Computed values

Q: What does r²SCAN molecular dynamics give for the recoil ejection of SiCl from the surface of HCl-treated Si(110) (starting termination of one H per top Si, uptake of 0.8 HCl per nm²) (COM kick to SiCl along the outward normal, 3 Si-Si bonds to slab, group's Si at depth 2.59 Å from topmost atom, A_cell = 1.25 nm², T = 0 K) (remark: not checked against measurements)?
A: The outward kinetic energy left to the SiCl once it has escaped (estimated after a recoil of 10.49 eV) is 0.05 eV, the outward kinetic energy left to the SiCl once it has escaped (estimated after a recoil of 11.07 eV) is 0.70 eV and the outward kinetic energy left to the SiCl once it has escaped (estimated after a recoil of 12 eV) is 1.82 eV.